Simulation summary

compound, symmetry, method, bulk modulus B [GPa]
SrPbCuO2F2, Cmcm, r2SCAN, 102